## ε-FeSi (P213), -3% uniaxial strain along [111]
DFT-PBEsol results
unit cell dimension a: 4.383 Å
D_calc: 6.625 g cm⁻³
avg. NN distance r_NN: 2.252 Å
shortest Fe nearest-neighbour distance: 2.213 Å
maximum first-shell Fe–neighbour separation r_max: 2.728 Å
mean strain normal to the load axis: 0.711 %
observed: unstrained FeSi (P213): density = 6.1 g/cm³ (300 K); unstrained FeSi (cubic, P213): a = 4.489 Å

## TiSiO4 (C2), at 4 GPa
DFT-PBEsol results
unit cell dimension a: 4.758 Å
b-axis length: 9.180 Å
c-axis length: 8.084 Å
D_calc: 2.636 g cm⁻³
avg. NN distance r_NN: 1.663 Å
mean distance d_avg of the 4 nearest atoms from the Ti site: 1.798 Å

## PdPb₂ (I4/mcm), at 1 GPa
DFT-PBEsol results
unit cell dimension a: 6.850 Å
c-axis length: 5.792 Å
D_calc: 12.73 g cm⁻³
avg. NN distance r_NN: 2.930 Å
shortest Pd nearest-neighbour distance: 2.896 Å
maximum first-shell Pd–neighbour separation r_max: 2.947 Å
observed: PdPb2 (CuAl2 type, I4/mcm) at ambient pressure: a = 6.849, c = 5.833 Å (X-ray diffraction)

## Ni4GeSi (Pmmn), -1.6% uniaxial strain along [010]
DFT-PBE results
unit cell dimension a: 3.981 Å
b-axis length: 4.962 Å
c-axis length: 6.915 Å
D_calc: 8.156 g cm⁻³
avg. NN distance r_NN: 2.350 Å
shortest Ni nearest-neighbour distance: 2.271 Å